According to HSE06, orthorhombic AgScSrTe2Se (space group Cmc21, orthorhombic) (remark: doubtful: it includes the strain energy of another functional's geometry) has a SrScAgTe3–SrScAgSe3 mixing energy (Cmcm endmembers as reference) of 15.25 meV/atom. According to r2SCAN+rVV10, a neutral xenon interstitial in monoclinic FeCaSbO5 (space group C2/c, monoclinic) (32-atom cell) has a net magnetic moment of the simulation cell (spin only) of 0.000 μ_B and a highest spin moment of any atom of 3.881 μ_B. At the HISS level, skutterudite Pt4LaGe12 shows a DOS near E_F (about ±0.4 eV) of 0.389 states/eV per atom. At the vdW-DF-C09 level, the (001) surface of monoclinic Bi2Ir (space group C2/m, monoclinic) (17.5 Å film) shows a work function φ of 3.87 eV. At the PBEsol level, a neutral molybdenum-on-copper antisite defect in tetragonal CuMoTi (space group P4/nmm, tetragonal) (24-atom cell, from the pure elements) shows a formation energy E_f of 1.08 eV. At the r2SCAN level, the (10-11) surface of trigonal YMg2As2 (space group P-3m1, trigonal) (13.1 Å film) shows a mean nearest-neighbor separation of 2.660 Å, a film thickness measured between the outermost atomic centers of 11.46 Å and a minimum distance between any two atoms of 2.564 Å. At the PBEsol level, the (11-20) surface of Mo3Ru2Ni (space group P-6m2) (4.1 Å film) shows a surface energy per unit area of 2.90 J m-2. At the r2SCAN level, cobalt incorporated on the nickel sublattice in tetragonal AuNiTaTi (space group P4mm, tetragonal) (1 in 8) shows a DOS near E_F (about ±0.4 eV) of 0.514 states/eV per atom. According to r2SCAN, arsenic incorporated on the tellurium sublattice (site 4 of 8) in monoclinic ZnHg7Te8 (space group Pm, monoclinic) (1 in 16) has an a-axis length of 7.914 Å, a b-axis length of 4.574 Å, a c lattice constant of 15.26 Å, an average bond length at the dopant site (4 nearest neighbors) of 2.577 Å and a relative change in mean atomic volume of -1.707 %. At the LDA level, FeB-type ZrGe (remark: doubtful: it includes the strain energy of another functional's geometry) shows an E_form of -0.88 eV per atom. According to PBEsol, the (10-10) surface of La3Pt2NiIn3 (space group P-62m) (6.6 Å film) has a surface energy per unit area of 1.22 J m-2. According to r2SCAN+SOC, a neutral vanadium vacancy defect in orthorhombic V2TaSi6 (space group C222, orthorhombic) (36-atom cell, from the pure elements) (remark: doubtful: it includes the strain energy of another functional's geometry) has a formation energy E_f of 3.48 eV. At the HSE06 level, the (11-20) surface of rhombohedral AlBN2 (space group R3m, rhombohedral) (5.7 Å film) shows a mean nearest-neighbor separation of 1.542 Å, a film thickness measured between the outermost atomic centers of 4.695 Å and a minimum distance between any two atoms of 1.443 Å. According to HSE06, tetragonal Zn3LiCo8Ge4 (space group I4/mmm, tetragonal) has a DOS near E_F (about ±0.4 eV) of 0.234 states/eV per atom. According to r2SCAN, BaCuCrTe3 (space group P21/m) has an a-axis length of 8.756 Å, a b-axis length of 4.260 Å and a c lattice constant of 9.645 Å. According to HISS, platinum incorporated on the ruthenium sublattice (next to 5 Ni, 3 Ru and 6 Si) in trigonal NiRuSi (space group P3m1, trigonal) (8.33% Pt) has a DOS near E_F (about ±0.4 eV) of 0.346 states/eV per atom. At the PBEsol level, a neutral platinum-on-lanthanum antisite defect in tetragonal Ga2InPtLa (space group P4/nmm, tetragonal) (30-atom cell, from the pure elements) shows a formation energy E_f of 3.98 eV. At the HSE12s level, a neutral vanadium-on-niobium antisite defect in rhombohedral NbTa3VC5 (space group R3m, rhombohedral) (40-atom cell) shows a DOS near E_F (about ±0.4 eV) of 0.312 states/eV per atom. At the MACE-MPA-0 (machine-learned potential) level, La3NOS2 (space group C2/m) shows a lowest zone-center optical phonon frequency (negative if imaginary) of 61.20 cm^-1. At the r2SCAN level, gold incorporated on the nickel sublattice (next to 3 Sb) in hexagonal Ni2La2SbP (space group P-6m2, hexagonal) (1 in 8) shows an a-axis length of 4.241 Å, a c lattice constant of 8.486 Å, an average bond length at the dopant site (3 nearest neighbors) of 2.601 Å and a relative change in mean atomic volume of 2.177 %. At the HSE06 level, trigonal HfSc3C2S2 (space group P3m1, trigonal) (remark: doubtful: it includes the strain energy of another functional's geometry) shows an E_form of -1.53 eV per atom. At the PBEsol level, the (001) surface of orthorhombic Sn2CuBa (space group Cmcm, orthorhombic) (4.6 Å film) shows a work function φ of 3.37 eV. According to MS-PBEl, the (100) surface of tetragonal GaIn3P4 (space group I-42m, tetragonal) (8.7 Å film) has an E_vac − E_VBM of 5.32 eV. According to PBEsol, SrScIn (space group P4/nmm) has a bulk modulus K of 36 GPa. At the PBEsol level, the (11-20) surface of rhombohedral CoFeTi2Sb2 (space group R3m, rhombohedral) (6.2 Å film) shows a DOS near E_F (about ±0.2 eV) of 0.689 states/eV per atom, a spin polarization around the Fermi energy of -23.97 % and a highest spin moment of any atom of 1.558 μ_B. According to PBEsol, strontium incorporated on the scandium sublattice in tetragonal Al4ScN5 (space group I-4m2, tetragonal) (1 in 5) has an a-axis length of 3.169 Å, a c lattice constant of 22.64 Å, an average bond length at the dopant site (4 nearest neighbors) of 2.326 Å and a relative change in mean atomic volume of 1.693 %. According to SevenNet-0 (machine-learned potential), silver incorporated on the palladium sublattice in cubic PdSrSi (space group P213, cubic) (1 in 16) has an energy of substitution of 1.38 eV. At the r2SCAN-L level, Ru substituting for Cr in TaCr2 (space group Fd-3m) (1 in 16) shows a DOS near E_F (about ±0.4 eV) of 1.119 states/eV per atom. According to LDA, chlorine incorporated on the sulfur sublattice in rhombohedral Sc2GeS (space group R-3m, rhombohedral) (1 in 7) has a DOS near E_F (about ±0.4 eV) of 0.297 states/eV per atom. According to MACE-MPA-0 (machine-learned potential), monoclinic RbCsO2Cl (space group Cm, monoclinic) has a bulk modulus K of 15 GPa. At the r2SCAN+SOC level, the (110) surface of orthorhombic IrYGe (space group Pnma, orthorhombic) (7.2 Å film) (remark: doubtful: it includes the strain energy of another functional's geometry) shows a surface energy per unit area of 1.82 J m-2. According to HSE06+D3(BJ), P substituting for S (site 2 of 5) in W2MoS5Te (space group P3m1) (1 in 20) (remark: doubtful: it includes the strain energy of another functional's geometry) has an energy of substitution of 1.77 eV.